Computed values

- gas-phase dissociation TeHPh → TeH + Ph: B2GP-PLYP-D3(BJ)//ωB97X-D3(BJ) (remark: not checked against measurements) bond strength (BDE, 0 K) 2.72 eV
- WOBr4 → WBr4 + O (gas phase): ωB97M-V//ωB97X-D3(BJ) (remark: not checked against measurements; unsure, as CCSD(T) disagrees) bond strength (BDE, 0 K) 5.62 eV
- the gas-phase dissociation AlMe(NMe2)2 → AlMe(NMe2) + NMe2: r2SCAN-D4//ωB97X-D3(BJ) (remark: not checked against measurements) bond strength (BDE, 0 K) 3.59 eV
- the gas-phase dissociation NbBr3 → NbBr2 + Br: ωB97M-V//ωB97X-D3(BJ) (remark: not checked against measurements) bond strength (BDE, 0 K) 3.59 eV
- the gas-phase dissociation TiCl(NH2)2 → Ti(NH2)2 + Cl: CCSD(T)//ωB97X-D3(BJ) (remark: not checked against measurements) bond strength (BDE, 0 K) 5.15 eV
- gas-phase dissociation n-C3F7I → CF2ICF2 + CF3, parent molecule: heptafluoro-1-iodopropane: PBE0-D3(BJ)//ωB97X-D3(BJ) (remark: not checked against measurements) bond strength (BDE, 0 K) 3.56 eV
- the gas-phase dissociation P(SiH3)3 → P(SiH3)2 + SiH3: CCSD(T)//ωB97X-D3(BJ) (remark: not checked against measurements) bond strength (BDE, 0 K) 3.13 eV
- SiF3(NCO) → SiF2(NCO) + F (gas phase): CCSD(T)//ωB97X-D3(BJ) (remark: not checked against measurements) bond strength (BDE, 0 K) 7.07 eV
- PH2(SiH3)(g) dissociating to PH2(g) and SiH3(g): PBE0-D3(BJ)//ωB97X-D3(BJ) (remark: not checked against measurements) bond strength (BDE, 0 K) 2.95 eV
- the gas-phase dissociation GeCl(NH2) → GeCl + NH2: B2GP-PLYP-D3(BJ)//ωB97X-D3(BJ) (remark: not checked against measurements) bond strength (BDE, 0 K) 3.76 eV
- gas-phase dissociation ZrCl4(NMe3) → ZrCl3(NMe3) + Cl: r2SCAN-D4//ωB97X-D3(BJ) (remark: not checked against measurements) bond strength (BDE, 0 K) 4.73 eV
- NiPr(g) dissociating to CH3CHN(g) and CH3(g), parent molecule: isopropylnitrene: r2SCAN-D4//ωB97X-D3(BJ) (remark: not checked against measurements) bond strength (BDE, 0 K) 0.74 eV